formula & space group & case & functional & remark & result & experiment \\
\hline
Sc$_2$HfIn$_3$ & P4/mmm & - & N12 & - & calculated energy band gap 0.00 eV & - \\
MgZn$_7$S$_2$O$_6$ & P3m1 & - & r2SCAN & - & mass per unit volume 4.929 g cm⁻³; average nearest-neighbor distance 2.023 Å; unit cell dimension a 6.774 Å; length of lattice vector c 5.443 Å; mean separation ⟨d⟩ between oxygen and its 4 closest neighbors 1.995 Å; mean separation ⟨d⟩ between sulfur and its 4 closest neighbors 2.306 Å & - \\
stannite Cu2CdSnSe4 & I-42m & +1.5% uniaxial strain along [001] & r2SCAN & - & calculated energy band gap 0.00 eV & unstrained Cu2CdSnSe4 (tetragonal, I-42m): band gap = 0.96 eV \\
Cs$_2$BaMgI$_2$Br$_4$ & I4/mmm & - & r2SCAN & without LO-TO splitting & maximum zone-center phonon frequency (no LO-TO splitting) 233 cm^-1 & - \\
Hf$_3$ZrO$_8$ & I-42m & - & HSE06 & doubtful: it includes the strain energy of another functional's geometry & mixing energy relative to HfO$_2$ and ZrO$_2$ in the P42/nmc structure 0.678 meV/atom & - \\
Y$_3$RuAl$_3$Sn$_2$ & P-62m & - & PBEsol & - & elastic stiffness coefficient c$_{33}$ 168.3 GPa; elastic stiffness coefficient c$_{44}$ 81.94 GPa; ν (Hill average) 0.228; longitudinal sound speed in the polycrystalline material 5.248 km s⁻¹; S-wave velocity of the polycrystalline material 3.115 km s⁻¹; Debye temperature from elastic wave velocities 370.5 K & - \\
TaNi$_6$Ga & P4/mmm & - & BEEF-vdW & - & atomic volume 12.1 Å^3/atom & - \\
CaMgSbCl & R-3m & on the lattice of CaMgAsCl & r2SCAN+D3(BJ) & - & calculated energy band gap 1.66 eV & - \\
AuCd-type MoIr & - & ε = -3% along [001], all other strain components zero & r2SCAN & - & density of electronic states g(E) within roughly 0.2 eV on either side of the Fermi level 0.615 states/eV per atom; mean magnitude of the group velocity on the Fermi surface 6.271 10⁵ m/s; applied uniaxial stress (σ > 0 for tension) -19.91 GPa & - \\
HfGeO$_4$ & P-42$_1$m & - & r2SCAN+rVV10 & - & calculated energy band gap 3.28 eV & - \\
Ruddlesden-Popper Ba$_2$SnO$_4$ & I4/mmm & +2% [110] uniaxial strain & r2SCAN & - & ⟨ε$_⊥$⟩ -0.463 % & - \\
VPd & P4/nmm & constrained to the TaPd lattice & MS-PBEl & - & calculated energy band gap 0.00 eV & - \\